{"compound": "orthorhombic FeF4", "space_group": "P2_12_12", "method": "r²SCAN", "density ρ [g/cm³]": 3.58, "decomposition energy (negative if stable) [meV/atom]": 5, "cohesive energy of the solid [eV/atom]": 3.82}
{"compound": "monoclinic Mg3MnScN4", "space_group": "P2/c", "method": "r²SCAN", "density ρ [g/cm³]": 3.54, "decomposition energy (negative if stable) [meV/atom]": 86, "cohesive energy of the solid [eV/atom]": 4.57}
{"compound": "monoclinic Ta3Mo3C", "space_group": "P2_1/m", "method": "r²SCAN", "density ρ [g/cm³]": 13.12, "decomposition energy (negative if stable) [meV/atom]": 75, "cohesive energy of the solid [eV/atom]": 7.21, "density of states at the Fermi level [per eV per atom]": 0.42}
{"compound": "monoclinic YAlB2O6", "space_group": "C2/c", "method": "r²SCAN", "density ρ [g/cm³]": 4.50, "decomposition energy (negative if stable) [meV/atom]": 49, "cohesive energy of the solid [eV/atom]": 6.84}
{"compound": "hexagonal Pd2Ge", "method": "r²SCAN", "density ρ [g/cm³]": 10.50, "decomposition energy (negative if stable) [meV/atom]": -65, "cohesive energy of the solid [eV/atom]": 4.55, "density of states at the Fermi level [per eV per atom]": 0.21, "measured": "density 10.69 g/cm³ (Fe2P type, X-ray density)"}
{"compound": "rhombohedral ZrTaN3", "space_group": "R-3", "method": "r²SCAN", "density ρ [g/cm³]": 8.56, "cohesive energy of the solid [eV/atom]": 7.07}
{"compound": "GaP3N6", "space_group": "P-1", "method": "r²SCAN+rVV10", "density ρ [g/cm³]": 3.50, "cohesive energy of the solid [eV/atom]": 4.80}
{"compound": "cubic Fe3IrO6", "space_group": "Ia-3", "method": "r²SCAN+U", "density ρ [g/cm³]": 7.13}
{"compound": "monoclinic W3Ru3Cd", "space_group": "Cm", "method": "r²SCAN", "density ρ [g/cm³]": 14.77, "decomposition energy (negative if stable) [meV/atom]": 81, "cohesive energy of the solid [eV/atom]": 6.21, "density of states at the Fermi level [per eV per atom]": 0.68}
{"compound": "trigonal Sc2Sn3N4", "space_group": "P3m1", "method": "r²SCAN+rVV10", "density ρ [g/cm³]": 6.15, "decomposition energy (negative if stable) [meV/atom]": 105, "cohesive energy of the solid [eV/atom]": 5.13, "density of states at the Fermi level [per eV per atom]": 0.11}
{"compound": "Mo9O26Cl2", "space_group": "Cm", "method": "r²SCAN+rVV10", "density ρ [g/cm³]": 4.21, "decomposition energy (negative if stable) [meV/atom]": 32, "cohesive energy of the solid [eV/atom]": 5.54}
{"compound": "tetragonal AgBBr4", "space_group": "I-4", "method": "r²SCAN", "density ρ [g/cm³]": 4.11, "decomposition energy (negative if stable) [meV/atom]": 20, "cohesive energy of the solid [eV/atom]": 2.92}
{"compound": "monoclinic HoNiPb5", "space_group": "C2/m", "method": "r²SCAN", "density ρ [g/cm³]": 11.17, "decomposition energy (negative if stable) [meV/atom]": 39, "density of states at the Fermi level [per eV per atom]": 0.50}
{"compound": "monoclinic RuWO6", "space_group": "C2/m", "method": "r²SCAN+rVV10", "density ρ [g/cm³]": 4.50, "decomposition energy (negative if stable) [meV/atom]": 257, "cohesive energy of the solid [eV/atom]": 5.41}
{"compound": "TaSi2N4", "space_group": "P63/mmc", "method": "r²SCAN", "density ρ [g/cm³]": 6.44, "decomposition energy (negative if stable) [meV/atom]": 104, "cohesive energy of the solid [eV/atom]": 6.39}
{"compound": "hexagonal Mo3BN5", "space_group": "P6_3/mmc", "method": "r²SCAN", "density ρ [g/cm³]": 6.45, "decomposition energy (negative if stable) [meV/atom]": 412, "cohesive energy of the solid [eV/atom]": 5.56, "density of states at the Fermi level [per eV per atom]": 0.39}
{"compound": "orthorhombic Rb2PdCr2Se4", "space_group": "Fmmm", "method": "r²SCAN+rVV10", "density ρ [g/cm³]": 4.81, "decomposition energy (negative if stable) [meV/atom]": 76, "cohesive energy of the solid [eV/atom]": 3.62}
{"compound": "tetragonal Fe32AsS31", "space_group": "P4mm", "method": "r²SCAN", "density ρ [g/cm³]": 3.79, "decomposition energy (negative if stable) [meV/atom]": 10, "cohesive energy of the solid [eV/atom]": 4.33}
{"compound": "orthorhombic Cu5Se3", "space_group": "P2_12_12", "method": "r²SCAN+rVV10", "density ρ [g/cm³]": 6.96, "decomposition energy (negative if stable) [meV/atom]": 27, "cohesive energy of the solid [eV/atom]": 3.74, "density of states at the Fermi level [per eV per atom]": 0.70}
{"compound": "Sc3Fe2Si3", "space_group": "Cmcm", "method": "r²SCAN", "density ρ [g/cm³]": 4.29, "decomposition energy (negative if stable) [meV/atom]": 4, "cohesive energy of the solid [eV/atom]": 5.10, "density of states at the Fermi level [per eV per atom]": 0.35}
{"compound": "triclinic BaVSe4", "space_group": "P-1", "method": "r²SCAN", "density ρ [g/cm³]": 5.33, "decomposition energy (negative if stable) [meV/atom]": 5, "cohesive energy of the solid [eV/atom]": 4.04, "density of states at the Fermi level [per eV per atom]": 0.14}
{"compound": "monoclinic Ta3Al3Bi4", "space_group": "P2_1/c", "method": "r²SCAN+rVV10", "density ρ [g/cm³]": 9.77, "decomposition energy (negative if stable) [meV/atom]": 93, "cohesive energy of the solid [eV/atom]": 4.74, "density of states at the Fermi level [per eV per atom]": 0.38}
{"compound": "monoclinic Li3FeO4", "space_group": "P2/c", "method": "r²SCAN+U", "density ρ [g/cm³]": 3.57, "decomposition energy (negative if stable) [meV/atom]": -17}
{"compound": "orthorhombic NiW2O6", "space_group": "Pbcn", "method": "r²SCAN+U", "density ρ [g/cm³]": 8.74, "decomposition energy (negative if stable) [meV/atom]": 41}
{"compound": "tetragonal Os2Si3", "space_group": "P-4c2", "method": "r²SCAN", "density ρ [g/cm³]": 11.01, "cohesive energy of the solid [eV/atom]": 6.46, "measured": "Os2Si3 (orthorhombic, Pbcn): density 11.15 g/cm³ (X-ray density)"}
{"compound": "monoclinic SrRu2Si", "space_group": "P2_1/m", "method": "r²SCAN", "density ρ [g/cm³]": 5.86, "decomposition energy (negative if stable) [meV/atom]": 66, "cohesive energy of the solid [eV/atom]": 5.19, "density of states at the Fermi level [per eV per atom]": 0.43}
{"compound": "monoclinic Ti2NbAl2", "space_group": "C2/m", "method": "r²SCAN", "density ρ [g/cm³]": 4.89, "decomposition energy (negative if stable) [meV/atom]": 29, "cohesive energy of the solid [eV/atom]": 4.97, "density of states at the Fermi level [per eV per atom]": 0.47}
{"compound": "monoclinic Au3HSe2O8", "space_group": "C2/m", "method": "r²SCAN", "density ρ [g/cm³]": 6.12, "decomposition energy (negative if stable) [meV/atom]": 40, "cohesive energy of the solid [eV/atom]": 3.34}
{"compound": "orthorhombic LaCu2O3", "space_group": "Cmmm", "method": "r²SCAN+U", "density ρ [g/cm³]": 6.48, "decomposition energy (negative if stable) [meV/atom]": 167, "density of states at the Fermi level [per eV per atom]": 0.13}
{"compound": "AuSn5Ge", "space_group": "P3m1", "method": "r²SCAN", "density ρ [g/cm³]": 6.88, "decomposition energy (negative if stable) [meV/atom]": 38, "cohesive energy of the solid [eV/atom]": 3.38, "density of states at the Fermi level [per eV per atom]": 0.19}
{"compound": "tetragonal BeAl2SiN4", "space_group": "I-42m", "method": "r²SCAN", "density ρ [g/cm³]": 3.25, "decomposition energy (negative if stable) [meV/atom]": 50, "cohesive energy of the solid [eV/atom]": 5.82}
{"compound": "orthorhombic La2PtGe2", "space_group": "Cmcm", "method": "r²SCAN", "density ρ [g/cm³]": 8.25, "decomposition energy (negative if stable) [meV/atom]": 30, "cohesive energy of the solid [eV/atom]": 5.34, "density of states at the Fermi level [per eV per atom]": 0.36}